1. rock-salt TiN (space group Fm-3m), (110) surface, 6.0 Å film: BLYP average DOS within approximately ±0.2 eV of the Fermi level 0.552 states/eV per atom
2. Pd2GeSi (space group Pmn21): PBE average DOS within approximately ±0.2 eV of the Fermi level 0.269 states/eV per atom
3. Tl, (0001) thin film, thickness: approx. 14 Å: SCAN average DOS within approximately ±0.2 eV of the Fermi level 0.498 states/eV per atom
4. intermetallic AuCu$_2$ (space group P$\bar{3}$m1, No. 164): PBE+D3(BJ) average DOS within approximately ±0.2 eV of the Fermi level 0.288 states/eV per atom, average v$_F$ 10.68 10⁵ m/s
5. intermetallic Rb$_3$Bi (space group P6$_3$/mmc, No. 194): WC (remark: doubtful) average DOS within approximately ±0.2 eV of the Fermi level 0.068 states/eV per atom
6. zirconium molybdenum nitride (ZrMoN$_2$) (space group P$\bar{6}$m2, No. 187), (11$\bar{2}$0) facet, slab thickness = 8.9 Å: LDA average DOS within approximately ±0.2 eV of the Fermi level 0.662 states/eV per atom
7. AlSb (space group R-3m), sheet, 1 layer: rev-vdW-DF2 average DOS within approximately ±0.2 eV of the Fermi level 0.473 states/eV per atom
8. WC-type VC (11$\bar{2}$0), slab thickness = 7.0 Å: r2SCAN (remark: doubtful) average DOS within approximately ±0.2 eV of the Fermi level 0.375 states/eV per atom, largest local spin magnetic moment μ$_{spin}$ 0.598 μ_B
9. intermetallic Co$_6$Pd (100) (space group C2/m, No. 12), slab thickness = 3.9 Å: PBEsol average DOS within approximately ±0.2 eV of the Fermi level 1.382 states/eV per atom, spin polarization around the Fermi energy -75.87 %, largest local spin magnetic moment μ$_{spin}$ 1.948 μ_B
10. nickel niobium oxide (NiNbO$_4$) (space group P2/c, No. 13), (010) facet, slab thickness = 10.9 Å: PBEsol average DOS within approximately ±0.2 eV of the Fermi level 0.381 states/eV per atom, spin polarization around the Fermi energy 4.93 %, largest local spin magnetic moment μ$_{spin}$ 1.247 μ_B
11. hafnium titanium carbide (Hf$_2$TiC$_3$) (space group Cmmm, No. 65), (010) facet, slab thickness = 13.5 Å: PBE average DOS within approximately ±0.2 eV of the Fermi level 0.153 states/eV per atom
12. intermetallic Mn$_3$Ir (10$\bar{1}$0) (space group P6$_3$/mmc, No. 194), slab thickness = 8.8 Å: PBEsol (remark: doubtful) average DOS within approximately ±0.2 eV of the Fermi level 0.984 states/eV per atom
13. ZnAsS (space group Pnma), (010) surface, 5.5 Å film: PBEsol average DOS within approximately ±0.2 eV of the Fermi level 0.366 states/eV per atom
14. ordered W$_{0.5}$Mo$_{0.5}$N (100) (space group Pnnm, No. 58), slab thickness = 4.9 Å: PBE+rVV10L average DOS within approximately ±0.2 eV of the Fermi level 0.444 states/eV per atom
15. L10 AgAu: PW91 average DOS within approximately ±0.2 eV of the Fermi level 0.295 states/eV per atom, average v$_F$ 12.25 10⁵ m/s
16. B20 MnSi (space group P213), (001) surface, 6.7 Å film: PBEsol average DOS within approximately ±0.2 eV of the Fermi level 0.599 states/eV per atom, spin polarization around the Fermi energy -36.36 %, largest local spin magnetic moment μ$_{spin}$ 2.572 μ_B
17. intermetallic FePd (space group R$\bar{3}$m, No. 166): AM05 average DOS within approximately ±0.2 eV of the Fermi level 0.953 states/eV per atom, average v$_F$ 3.613 10⁵ m/s, spin polarization around the Fermi energy -69.59 %, largest local spin magnetic moment μ$_{spin}$ 2.975 μ_B; vs expt.: FePd (CuAu type, P4/mmm): ordered moment 2.9 μB (for Fe, ordered state)
18. intermetallic CaBi$_2$ (space group Cmcm, No. 63): PBEsol average DOS within approximately ±0.2 eV of the Fermi level 0.377 states/eV per atom
19. nickel chromium oxide (NiCrO$_4$) (space group C2/m, No. 12), 2D sheet, 2-layer slab: LDA average DOS within approximately ±0.2 eV of the Fermi level 0.561 states/eV per atom, spin polarization around the Fermi energy 61.84 %, largest local spin magnetic moment μ$_{spin}$ 1.482 μ_B
20. AgCuAl3 (space group P3m1), (11-20) surface, 6.3 Å film: r2SCAN average DOS within approximately ±0.2 eV of the Fermi level 0.257 states/eV per atom
21. ordered Na$_{0.5}$Li$_{0.5}$O$_2$ (110) (space group P2/m, No. 10), slab thickness = 7.6 Å: PBEsol average DOS within approximately ±0.2 eV of the Fermi level 0.969 states/eV per atom
22. VAsBr (space group P3m1, No. 156), 2D sheet, 2-layer slab: PBE+D2 average DOS within approximately ±0.2 eV of the Fermi level 0.831 states/eV per atom, spin polarization around the Fermi energy 17.59 %, largest local spin magnetic moment μ$_{spin}$ 0.621 μ_B
23. KMo2AgC2 (space group P-6m2), (11-20) surface, 9.3 Å film: PBEsol average DOS within approximately ±0.2 eV of the Fermi level 0.673 states/eV per atom
24. indium gold antimonide (In$_2$AuSb$_3$) (space group Imm2, No. 44), (010) facet, slab thickness = 20.9 Å: PBE average DOS within approximately ±0.2 eV of the Fermi level 0.517 states/eV per atom